Task: estimate the result of a mean-field microkinetic model on RPBE//rev-vdW-DF2 (worse than guessing on published processes) for thermal ALD of Ni on Ni(111) from Ni(EtCp)2, then NH3, then H2 (doses: 10 Pa for 2 s then 100 Pa for 10 s then 100 Pa for 10 s, with 5 s purges) (remark: this model missed its lab check; the model has no sink for the precursor's carbon, so any that stays limits growth; no growth of Ni; that may be false, as this functional puts deposition too far uphill).
Answer: net Ni GPC at 100 °C 0.00 atoms/nm², net Ni GPC at 200 °C 0.00 atoms/nm², net Ni GPC at 300 °C 0.00 atoms/nm² and net Ni GPC at 400 °C 0.00 atoms/nm²